crystal & system & method & remark & result \\
\hline
amorphous indium gallium zinc oxide with an atomic ratio of In:Ga:Zn = 10:1:1 & In atom (bonded to 6 O; 3.84 Å from the defect) at an O vacancy holding one H (charge -1; as H on metal; the missing O was bonded to 4 In; nearest metals In at 2.2 Å, In at 2.2 Å, In at 2.2 Å, In at 2.3 Å and In at 3.6 Å) & DFT-r2SCAN & not checked against measurements; a learned potential made the glass; it may ionize in a larger cell; metals trap two of the electrons, and in HSE06 such forms are almost never as stable as charge +1; without the cell's charged background, about 0.2 eV higher per unit of positive charge; with the core hole its sign may differ & initial-state In 1s core-level binding energy shift relative to the In average in the defect-free film -0.04 eV; initial-state In 1s core-level binding energy shift relative to the same atom in the defect-free structure -0.06 eV \\
low-density a-InGaZnO₄ model with ρ = 5.53 g·cm⁻³ & In atom (neighbours O at 2.07, 2.07, 2.11, 2.28, 2.39 and 2.48 Å; nearest metal Zn at 3.10 Å), pristine structure from quench run 8 & DFT-r2SCAN & not checked against measurements; a learned potential made the glass & initial-state In 1s core-level binding energy shift relative to the In average in the defect-free film -0.14 eV \\
In-Ga-O in the amorphous phase (In:Ga at. ratio 1:1) & In atom (bonded to 6 O; 2.89 Å from the defect) at an O vacancy holding two H (charge +2; as one H on metal and a hydroxyl; the missing O was bonded to 1 In and 2 Ga; nearest metals Ga at 1.8 Å, Ga at 1.9 Å, In at 2.4 Å, Ga at 3.4 Å and In at 3.8 Å) & DFT-r2SCAN & not checked against measurements; a learned potential made the glass; without the cell's charged background, about 0.2 eV higher per unit of positive charge; with the core hole its sign may differ & initial-state In 1s core-level binding energy shift relative to the In average in the defect-free film -0.43 eV; initial-state In 1s core-level binding energy shift relative to the same atom in the defect-free structure -0.11 eV \\
In-Zn-O in the amorphous phase (In:Zn at. ratio 1:2) & In atom (neighbours O at 2.04, 2.08, 2.19, 2.19 and 2.24 Å; nearest metal Zn at 3.03 Å; 2.77 Å from the defect) at interstitial H (charge +1; as a hydroxyl; nearest metals Zn at 2.5 Å, In at 2.5 Å, In at 2.7 Å, In at 2.7 Å and In at 2.8 Å) & DFT-r2SCAN & not checked against measurements; a learned potential made the glass; without the cell's charged background, about 0.2 eV higher per unit of positive charge; with the core hole its sign may differ & initial-state In 1s core-level binding energy shift relative to the In average in the defect-free film 0.00 eV; initial-state In 1s core-level binding energy shift relative to the same atom in the defect-free structure 0.35 eV \\
amorphous In-Zn oxide (In:Zn = 5:1) & In atom (neighbours O at 2.10, 2.16, 2.18, 2.25 and 2.61 Å; H at 1.91 Å; nearest metal In at 3.11 Å; 1.91 Å from the defect) at an O vacancy holding one H (charge +1; as H on metal; the missing O was bonded to 3 In; nearest metals In at 2.1 Å, In at 2.3 Å, In at 2.5 Å, In at 3.1 Å and In at 3.2 Å) & DFT-r2SCAN & not checked against measurements; a learned potential made the glass; without the cell's charged background, about 0.2 eV higher per unit of positive charge; with the core hole its sign may differ & initial-state In 1s core-level binding energy shift relative to the In average in the defect-free film 0.56 eV; initial-state In 1s core-level binding energy shift relative to the same atom in the defect-free structure 0.51 eV \\
amorphous indium gallium zinc oxide with an atomic ratio of In:Ga:Zn = 4:1:1 & In atom (bonded to 5 O and 1 H; to 5 O without the defect; 2.11 Å from the defect) at an O vacancy holding two H (charge +2; as one H on metal and a hydroxyl; the missing O was bonded to 3 In and 1 Zn; nearest metals Zn at 1.9 Å, In at 2.1 Å, In at 2.2 Å, In at 2.4 Å and In at 3.6 Å) & DFT-r2SCAN & not checked against measurements; a learned potential made the glass; without the cell's charged background, about 0.2 eV higher per unit of positive charge; with the core hole its sign may differ & initial-state In 1s core-level binding energy shift relative to the In average in the defect-free film 0.55 eV; initial-state In 1s core-level binding energy shift relative to the same atom in the defect-free structure 0.35 eV \\
amorphous indium gallium zinc oxide with an atomic ratio of In:Ga:Zn = 3:1:2 & In atom (bonded to 6 O; 3.31 Å from the defect) at interstitial H (charge -1; as a hydroxyl; nearest metals Zn at 2.4 Å, Zn at 2.4 Å, Zn at 2.5 Å, In at 2.8 Å and In at 2.9 Å) & DFT-r2SCAN & not checked against measurements; a learned potential made the glass; metals trap two of the electrons, and in HSE06 such forms are almost never as stable as charge +1; without the cell's charged background, about 0.2 eV higher per unit of positive charge; with the core hole its sign may differ & initial-state In 1s core-level binding energy shift relative to the In average in the defect-free film -0.25 eV; initial-state In 1s core-level binding energy shift relative to the same atom in the defect-free structure -0.41 eV \\
In-Ga-O in the amorphous phase (In:Ga at. ratio 3:1) & In atom (bonded to 6 O; 3.66 Å from the defect) at an O vacancy holding two H (charge +2; as one H on metal and a hydroxyl; the missing O was bonded to 2 In and 2 Ga; nearest metals Ga at 2.0 Å, In at 2.2 Å, Ga at 2.2 Å, In at 2.7 Å and Ga at 3.4 Å) & DFT-r2SCAN & not checked against measurements; a learned potential made the glass; without the cell's charged background, about 0.2 eV higher per unit of positive charge; with the core hole its sign may differ & initial-state In 1s core-level binding energy shift relative to the In average in the defect-free film -0.30 eV; initial-state In 1s core-level binding energy shift relative to the same atom in the defect-free structure 0.04 eV \\